{"compound": "zinc-blende InAs", "system": "interstitial Al atom, net charge +3 e", "method": "hybrid DFT (HSE06)", "aluminum–arsenic distance for the 4 closest arsenic neighbors [Å]": 2.54, "Al–As stretching force constant for the 4 nearest As neighbors [eV/Å²]": 3.0, "aluminum–indium distance for the 6 closest indium neighbors [Å]": 3.22, "Al–In stretching force constant for the 6 nearest In neighbors [eV/Å²]": 1.7}